Calculated properties

We ran r2SCAN-D4//ωB97X-D3(BJ) on the electron-attachment-induced cleavage of vapor-phase AlH2(PH3) into neutral AlH(PH3) and the atomic hydrogen anion (remark: not checked against measurements) and found that its thermochemical threshold at 0 K is 1.96 eV.